Calculated properties

## gas-phase dissociation HCOOMe⁻ (in loosely held pieces) → OCH3⁻ + HCO, parent molecule: methyl formate
ωB97M-V//ωB97X-D3(BJ) results
remark: not checked against measurements; the ion is at best metastable
fragmentation energy at 0 K: 2.53 eV

## bond cleavage in isolated Ti(SH)₄⁻ giving Ti(SH)₃ + SH⁻
ωB97M-V//ωB97X-D3(BJ) results
remark: not checked against measurements; unsure, as CCSD(T) disagrees
fragmentation energy at 0 K: 3.26 eV

## Cl atom loss from gas-phase TaF₃Cl₂⁻ to give TaF₃Cl⁻
ωB97M-V//ωB97X-D3(BJ) results
remark: not checked against measurements
fragmentation energy at 0 K: 4.17 eV

## gas-phase dissociation InCl3(PH3)⁺ (in loosely held pieces) → InCl3 + PH3⁺
ωB97M-V//ωB97X-D3(BJ) results
remark: not checked against measurements; DFT may falsely share the charge between the ion's pieces
fragmentation energy at 0 K: 0.85 eV

## the gas-phase dissociation SnOF2⁺ → SnF2 + O⁺
ωB97M-V//ωB97X-D3(BJ) results
remark: not checked against measurements
fragmentation energy at 0 K: 4.89 eV

## gas-phase dissociation Co(C2Me2)(CO)(NO)⁻ → Co(C2Me2)(NO)⁻ + CO, C2Me2: 2-butyne
ωB97M-V//ωB97X-D3(BJ) results
remark: not checked against measurements; the double hybrid and the other functionals disagree; spin-contaminated
fragmentation energy at 0 K: 0.70 eV

## gas-phase dissociation ScH(NHMe)2⁺ (rearranged) → ScH(NHMe) + NHMe⁺ (rearranged)
ωB97M-V//ωB97X-D3(BJ) results
remark: not checked against measurements
fragmentation energy at 0 K: 3.45 eV

## breakup of the free NiF⁺ molecular ion into atomic nickel and F⁺
ωB97M-V//ωB97X-D3(BJ) results
remark: not checked against measurements
fragmentation energy at 0 K: 12.69 eV